Computed values

HgSbI (C2/m); r2SCAN+rVV10 shifted to the HSE06 gap; calculated absorption edge offset above Eg: 0.44 eV; E_onset (direct absorption, α = 10/μm): 2.07 eV; α_direct at λ = 589 nm: 11 per μm; ideal solar cell efficiency for a 0.5 μm thick absorber with direct absorption only: 19.5 %
SrRuP₂O₈ (C2/m); r2SCAN shifted to the HSE06 gap; calculated absorption edge offset above Eg: 0.09 eV; E_onset (direct absorption, α = 10/μm): 3.20 eV; α_direct at λ = 589 nm: 0.00 per μm; ideal solar cell efficiency for a 0.5 μm thick absorber with direct absorption only: 8.4 %